Crystal	Space group	Case	Functional	Remark	Result
HfCu4Zn4	I4/mmm	(100) surface, 4.2 Å film	HSE06	doubtful	work function φ 4.34 eV
HfTiN2	I41/amd, tetragonal	-	PET-OMat-S (machine-learned potential)	-	GH 134.1 GPa; VRH-averaged elastic modulus E 342.7 GPa; C11 491.4 GPa; C12 158.6 GPa; C13 129.1 GPa; C33 497.0 GPa
Ti3NbFe2	P4/mmm	-	PBEsol	-	C33 247.3 GPa; C44 72.34 GPa; Poisson's ratio (Hill) 0.332; vL (polycrystal) 6.282 km s⁻¹; transverse wave speed cT in a polycrystalline solid 3.151 km s⁻¹; Debye temperature from elastic constants 437.1 K
Mg5Sc4	I4/mmm	neutral Mg vacancy (next to 6 Mg and 6 Sc), 27-atom cell	r²SCAN	-	average outward displacement of the defect's nearest neighbors -0.019 Å; maximum atomic displacement in the host lattice 0.208 Å
Hf3Pd2CuZn3	P-62m, hexagonal	substitutional In impurity at the Zn site, 16.7% In doping	r²SCAN	-	a-axis length 7.281 Å; length of lattice vector c 3.291 Å; average distance from the dopant site to its 4 nearest neighbors 2.711 Å; atomic volume change ΔΩ/Ω0 2.098 %
WCo3	-	thin film exposing the (100) face, film thickness ca. 8 Å, {0001} surface in the underlying hexagonal setting, Cu substitution at the outermost Co positions	PBEsol	-	⟨dNN⟩ 2.425 Å; out-of-plane distance between the outermost atoms 6.390 Å; substituent–host nearest-neighbor distance in the film 2.545 Å
Sc2TiZn3(1 1 0)	P4/mmm, tetragonal	slab thickness = 6.9 Å	HSE06	doubtful: it includes the strain energy of another functional's geometry	surface energy γ 1.57 J m-2
α-rubidium azide	-	substitutional Na impurity at the Rb site, 1-in-8 replacement	LDA	doubtful: it includes the strain energy of another functional's geometry	substitutional energy 0.59 eV
SrPd3CuB	P6/mmm, hexagonal	-	r²SCAN+rVV10	-	mean density of states in a window of roughly ±0.4 eV centred on EF 0.280 states/eV per atom
BaLaCuS3(0 1 0)	P21/m, monoclinic	slab thickness = 6.1 Å	HSE12s	-	calculated band gap Eg 1.94 eV
dilead molybdate (Pb2MoO5)	C2/m, monoclinic	substitutional H impurity at the O site (site 3 of 4), 1-in-20 replacement	PBEsol	doubtful: two programs disagree under PBEsol	largest on-site spin moment 0.304 Bohr magnetons
Ga4AlP4Sb	Cm, monoclinic	-	HSE06	-	minimum distance between any two atoms 2.358 Å
ilmenite-type zinc metastannate	-	substitutional Rh impurity at the Zn site, 1-in-8 replacement	vdW-DF3-opt2	doubtful: it includes the strain energy of another functional's geometry	substitutional energy 2.94 eV
Ba4SbBiO(1 0 0)	I4mm, tetragonal	slab thickness = 10.4 Å	r²SCAN	-	⟨dNN⟩ 2.966 Å; slab thickness between the outermost nuclei 8.753 Å; minimum distance between any two atoms 2.556 Å
WOF3	Cmcm, orthorhombic	free-standing 2D crystal, N = 2 layers	r²SCAN+rVV10	-	cleavage energy Ecl 0.44 J m-2
ScZrIrAg(1 1 0)	F-43m, cubic	slab thickness = 7.0 Å	PET-MAD-S 1.6 (machine-learned potential)	-	surface energy γ 1.42 J m-2